| Compound | Case | Method | Remark | Single-step activation enthalpy at 298 K [kJ/mol] |
|---|---|---|---|---|
| gas-phase reaction Al(CH3CH(CH2)CH3)2(acac) → Al(CH3CH(CH2)CH3)(acac)(CH3) + CH3CHCH2 | acac: acetylacetonate | ωB97M-V//PBE0-D3(BJ) | this method missed its lab check on main-group barriers | 243.1 |
| gas-phase reaction CH3NCHC(CH2)OH → CH3NCHCCH + H2O | - | r2SCAN+rVV10//PBE0-D3(BJ) | the same calculation in ωB97M-V missed its lab check on main-group barriers | 337.0 |